Calculated properties

tetragonal Pd12ZrY3 (space group P4/mmm), (112)-oriented surface | r²SCAN | surface energy γ: 1.74 J/m^2